| Crystal | Symmetry | Method | Bulk modulus [GPa] |
|---|---|---|---|
| Al1 Mg4 Zn1 | I422, tetragonal | PET-OMAD-S (machine-learned potential) | 46 |
| Au5SiSb | P4/mmm | GGA-PBEsol | 135 |
| Ge2 Hf1 O8 Sn1 | Cm, monoclinic | HSE03 | 191 |
| Pt1 Ti2 | I4/mmm, tetragonal | r²SCAN | 174 |
| Fr4 Na4 Se1 Te3 | I4mm, tetragonal | GGA-PBEsol | 17 |
| Cu3 Nb1 | P4/mmm, tetragonal | GGA-PBEsol | 170 |
| C3 W2 Zr2 | Imm2, orthorhombic | GGA-PBEsol | 260 |
| Ni2AlSi2 | P-3m1 | GGA-PBEsol | 167 |